Calculated properties

compound; symmetry; case; theory; remark; result
TeSO4; Cc; neutral O vacancy (site 4 of 4), 24-atom cell, from the pure elements; r2SCAN+rVV10; doubtful: it includes the strain energy of another functional's geometry; E_form 2.8 eV
BaSn2F5I; Pmma; S substituting for F (site 3 of 3), 1 in 20; GAM; doubtful: the moment doesn't fit the electron count, so bands are partly filled on this k-mesh; "theoretical width of the largest electronic gap close to E_F 2.473 eV; theoretical ε(lowest unoccupied) − ε(highest occupied) 0.000 eV"
Ba2TiRuO6 (barium titanium ruthenium oxide); Fm-3m; point defect Ru_Ti×, 40-atom supercell, elemental reference states; PBEsol; -; E_form 7.1 eV
intermetallic NiCu2(0001) slab; P-3m1; film thickness 18.4 Å; r2SCAN+rVV10; -; theoretical bandgap 0.0 eV